Q: What does DFT (LDA) give for boron subphosphide (R-3m) (under an applied pressure of 15 GPa)?
A: The V/N is 8.0 Å³/atom.